* rhombohedral Sb$_2$Te$_3$ (R$\bar{3}$m, rhombohedral), boron substituting for tellurium (BTe), substituting at Wyckoff site 6c with 3 Sb around it at a mean 3.00 Å, best-case growth environment for doping, B at 0 eV and Te at -0.22 eV versus their elemental reservoirs: r2SCAN+rVV10 with HSE06 band edges + a hydrogenic model with r2SCAN's band mass (remark: an unsure finite-size correction; not checked against measurements) defect formation energy at the valence band maximum (q = 0) 2.65 eV
* tetragonal GaAlSb$_2$ (P$\bar{4}$m2, tetragonal), magnesium interstitial (Mg$_\text{i}$), ordered alloy, at the chemical-potential limit that minimizes the defect formation energy, μ_Mg = -0.54 eV referenced to the element: r2SCAN+rVV10 with HSE06 band edges (remark: a lower state may be missing; the guest may have taken a host atom's site; not checked against measurements) defect formation energy at the valence band maximum (q = 0) 1.52 eV, defect formation energy with E$_F$ halfway between the VBM and CBM 1.52 eV
* hafnon (HfSiO$_4$), platinum interstitial (Pt$_\text{i}$), at the chemical-potential limit giving the lowest formation energy, Δμ(Pt) = 0 eV (elemental reference): r2SCAN with HSE06 band edges (remark: a lower state may be missing; not checked against measurements) defect formation energy at the valence band maximum (q = +2) 0.80 eV, defect formation energy at the valence band maximum (q = +1) 3.64 eV, defect formation energy at the valence band maximum (q = 0) 6.59 eV, defect formation energy at the valence band maximum (q = -1) 12.21 eV, defect formation energy at the valence band maximum (q = -2) 16.69 eV, defect formation energy at the valence band maximum (q = -3) 23.43 eV
* cubic Mg$_3$CdTe$_4$ (P$\bar{4}$3m, cubic), ruthenium substituting for cadmium (RuCd), ordered phase of the alloy, optimal growth conditions for incorporation, chemical potentials of 0 eV (Ru) and -0.41 eV (Cd) relative to their elemental references: r2SCAN+rVV10 with HSE06 band edges (remark: not checked against measurements) defect formation energy at the valence band maximum (q = +2) 1.52 eV, defect formation energy at the valence band maximum (q = +1) 1.95 eV, defect formation energy at the valence band maximum (q = 0) 2.83 eV, defect formation energy at the valence band maximum (q = -1) 4.66 eV, defect formation energy at the valence band maximum (q = -2) 7.97 eV, defect formation energy with E$_F$ halfway between the VBM and CBM 2.83 eV
* zinc-blende AlP (F$\bar{4}$3m, cubic), gadolinium substituting for aluminum (GdAl), Δμ$_i$ = 0 for all elements, relative to the elemental phases: hybrid DFT (HSE06) (remark: not converged with the cell's size; the guest's 4f shell is frozen; not checked against measurements) defect formation energy at the valence band maximum (q = +2) -0.07 eV
* monoclinic BiSbTe$_3$ (P2/m, monoclinic), tin substituting for antimony (SnSb), ordered phase of the alloy, optimal growth conditions for incorporation, chemical potentials of -0.58 eV (Sn) and -0.33 eV (Sb) relative to their elemental references: r2SCAN+rVV10 with HSE06 band edges (remark: an unsure finite-size correction; not checked against measurements) defect formation energy at the valence band maximum (q = -1) 0.22 eV, defect formation energy with E$_F$ halfway between the VBM and CBM -0.08 eV
* tetragonal InAlP$_2$ (P$\bar{4}$m2, tetragonal), titanium substituting for aluminum (TiAl), optimal growth conditions for doping, Ti at -1.89 eV and Al at -0.74 eV on a chemical-potential scale where the pure elements are 0: r2SCAN with HSE06 band edges (remark: not checked against measurements) defect formation energy at the valence band maximum (q = +1) 0.76 eV, defect formation energy at the valence band maximum (q = 0) 1.75 eV, defect formation energy at the valence band maximum (q = -1) 3.50 eV, defect formation energy with E$_F$ halfway between the VBM and CBM 1.75 eV
* tetragonal Zn$_2$SnO$_4$ (P4$_1$22, tetragonal), rhenium substituting for zinc (ReZn), 4a site, 6-fold coordinated by O, average neighbour distance 2.13 Å, at the chemical potentials giving the lowest formation energy, μ_Re = 0 eV and μ_Zn = -0.82 eV referenced to the elements: r2SCAN with HSE06 band edges (remark: an unsure finite-size correction; not checked against measurements) defect formation energy at the valence band maximum (q = +4) -5.76 eV, defect formation energy at the valence band maximum (q = +3) -5.14 eV
* cubic Ga$_3$AlP$_4$ (P$\bar{4}$3m, cubic), tungsten substituting for aluminum (WAl), ordered phase of the alloy, optimal growth conditions for incorporation, chemical potentials of 0 eV (W) and -0.65 eV (Al) relative to their elemental references: r2SCAN with HSE06 band edges (remark: not checked against measurements) defect formation energy at the valence band maximum (q = +3) 2.19 eV, defect formation energy at the valence band maximum (q = +2) 1.78 eV, defect formation energy at the valence band maximum (q = +1) 1.71 eV, defect formation energy at the valence band maximum (q = 0) 2.89 eV, defect formation energy at the valence band maximum (q = -1) 4.50 eV, defect formation energy at the valence band maximum (q = -2) 7.09 eV
* Al4Sb3As (P-43m), In on Al's site, an ordered alloy, in the growth that favours it most, with chemical potentials relative to the elements of 0 eV for In and -0.07 eV for Al: r2SCAN+rVV10 with HSE06 band edges (remark: not checked against measurements) defect formation energy at the valence band maximum (q = 0) 0.15 eV, defect formation energy with E$_F$ halfway between the VBM and CBM 0.15 eV
* monoclinic ScAl$_7$N$_8$ (Cm, monoclinic), phosphorus interstitial (P$_\text{i}$), ordered alloy, chemical potentials referenced to the elemental phases: hybrid DFT (HSE06) (remark: a lower state may be missing; not converged with the cell's size; not checked against measurements) defect formation energy at the valence band maximum (q = -1) 8.85 eV
* B-Nb2O5 (C2/c), As on O's site, on the 8f site with 2 Nb neighbours at a mean 1.94 Å, in the growth that favours it most, with chemical potentials relative to the elements of 0 eV for As and -3.19 eV for O: r2SCAN with HSE06 band edges (remark: a lower state may be missing; not checked against measurements) defect formation energy at the valence band maximum (q = +1) 0.65 eV